At the r2SCAN ΔSCF level, an In atom (with a share of the trapped electrons; neighbours O at 2.17, 2.27, 2.27 and 2.40 Å; H at 1.91 Å; nearest metal Ga at 2.82 Å; 1.77 Å from the defect) at an O vacancy holding one H (charge -1; as H on metal; the missing O was bonded to 1 In, 1 Ga and 1 Zn; nearest metals In at 1.8 Å, Zn at 2.1 Å, Ga at 2.3 Å, In at 3.2 Å and In at 3.3 Å) in amorphous In-Ga-Zn oxide (In:Ga:Zn = 2:3:1) (remark: not checked against measurements; a learned potential made the glass; it may ionize in a larger cell; metals trap two of the electrons, and in HSE06 such forms are almost never as stable as charge +1; includes a lasting rearrangement of the glass; without the cell's charged background, about 0.2 eV higher per unit of positive charge) shows an In 3d core-level binding energy shift relative to the In average in the defect-free film of -0.03 eV.